DFT results

compound	space group	system	method	remark	result
NbRh	P2/m, monoclinic	-	r2SCAN	-	electronic density of states near the Fermi level (within about 0.4 eV) 0.924 states/eV per atom
ordered In1.5Al0.5Se3	Cm, monoclinic	substitutional bismuth impurity at the selenium site (BiSe) (site 2 of 6), sublattice concentration 1/18	HSE06+D3(BJ)	doubtful: it includes the strain energy of another functional's geometry	substitutional energy 1.8 eV
Heusler MnCo2Si	-	substitutional tantalum impurity at the manganese site (TaMn), sublattice concentration 1/8	PBEsol	-	substitutional energy 0.3 eV
hcp Co	P63/mmc, hexagonal	zirconium at a substitutional site (ZrCo), sublattice concentration 1/36	MACE-MPA-0 (machine-learned potential)	-	substitutional energy 0.3 eV
SrAuZn3	I4mm, tetragonal	neutral boron interstitial (B_i), supercell size: 25 atoms	LDA	-	electronic density of states near the Fermi level (within about 0.4 eV) 0.460 states/eV per atom
Mg3RuPd2Sn3	P-62m	Ga substituting for Sn, 1 in 9	PET-MAD-S 1.6 (machine-learned potential)	-	substitutional energy 0.0 eV
YNiCuZn	R3m, rhombohedral	neutral antisite yttrium on the copper sublattice (YCu), 32-atom host supercell, chemical potentials taken from the elemental phases	MACE-MPA-0 (machine-learned potential)	-	formation energy 1.0 eV
Ir3Co (11-20)	P-6m2, hexagonal	slab thickness = 4.0 Å	r2SCAN	-	magnetization M 0.8 Bohr magnetons per atom
In2Ga4Te3S3	-	substitutional iodine impurity at the tellurium site (ITe) (next to 3 Ga) in a sheet, sublattice concentration 1/9	PET-MAD-S 1.6 (machine-learned potential)	-	substitutional energy 0.5 eV
SrCu2O2	I41/amd, tetragonal	substitutional phosphorus impurity at the oxygen site (PO), sublattice concentration 1/20	r²SCAN+rVV10	-	total magnetic moment per cell 1 Bohr magnetons; maximum local spin moment 0.180 Bohr magnetons
Y6CSe3S2	C2/m, monoclinic	-	PBEsol	-	formation energy -1.8 eV per atom
Hf2TiVO8	Pmmm	Sb substituting for Hf (site 1 of 2), 1 in 6	optB86b-vdW+U+SOC	-	electronic density of states near the Fermi level (within about 0.4 eV) 0.323 states/eV per atom; total magnetic moment per cell 4.054 Bohr magnetons; maximum local spin moment 1.304 Bohr magnetons; maximum magnitude of the site-projected orbital moment 0.046 Bohr magnetons
Sc8Te	P-62m, hexagonal	neutral scandium vacancy (VSc) (12-fold site), 27-atom simulation cell, Sc-rich chemical potentials	PET-OMAD-S (machine-learned potential)	-	formation energy 1.8 eV
InGaN2	Cc	Cd substituting for In (site 1 of 2), 1 in 12	r²SCAN+D4	doubtful: the moment doesn't fit the electron count, so bands are partly filled on this k-mesh	total magnetic moment per cell 0.574 Bohr magnetons; maximum local spin moment 0.131 Bohr magnetons
AgIn4AlSe8	P-42m, tetragonal	neutral selenium vacancy (VSe) (next to 1 Al and 2 In), 28-atom host supercell, chemical potentials taken from the elemental phases	LDA	doubtful: it includes the strain energy of another functional's geometry	formation energy 2.3 eV
PdCuSn2 (11-20)	P-3m1, trigonal	slab thickness = 8.2 Å	HSE06	doubtful: it includes the strain energy of another functional's geometry	E_surf 1.0 J/m²
tetradymite-type Sb2SeTe2	-	substitutional phosphorus impurity at the tellurium site (PTe), sublattice concentration 1/14	r²SCAN+D3(BJ)	-	lattice parameter along the a axis 4.159 angstrom; lattice parameter c 30.57 angstrom; mean dopant–neighbour distance over the 3 closest atoms 2.613 angstrom; lattice volume change on a per-atom basis -1.841 %
ordered PbSn4Se2.5Te2.5	P1, triclinic	-	HSE06	-	calculated widest DOS gap near the Fermi level E_F 0.306 eV; calculated HOMO-LUMO energy gap ΔE_HL 0.306 eV
MgRh2Al	Fm-3m, cubic	-	r²SCAN+D3(BJ)-ATM+SOC	doubtful	electronic density of states near the Fermi level (within about 0.4 eV) 0.321 states/eV per atom
BaAlGa3O7	P63, hexagonal	-	PBEsol	-	longitudinal wave speed c_L in a polycrystal 6.677 km/s; polycrystalline transverse sound velocity 3.643 km/s; Debye temperature from elastic constants 522.5 K
Al3BN2P2	P3m1	(11-20) surface, 8.2 Å film	rev-vdW-DF2	doubtful: it includes the strain energy of another functional's geometry	E_surf 0.7 J/m²
TaWS3Se	-	sheet	r2SCAN	doubtful	work function Φ 5.7 eV
MgTi4O8	F-43m, cubic	-	PET-OMat-S (machine-learned potential)	-	average volume per atom 12 A^3/atom
NbW7	P4/mmm, tetragonal	substitutional chromium impurity at the niobium site (CrNb), sublattice concentration 1/4	HSE06	-	electronic density of states near the Fermi level (within about 0.4 eV) 0.307 states/eV per atom